Simulation summary

With rev-vdW-DF2, we obtain for cementite-type Pd3Si a minimum Pd-Pd distance of 2.795 angstrom and a closest Pd-Si contact of 2.366 angstrom.

With rev-vdW-DF2, we obtain for Pd3P (Pnma, No. 62) a minimum Pd-Pd distance of 2.814 angstrom and a closest P-Pd contact of 2.318 angstrom.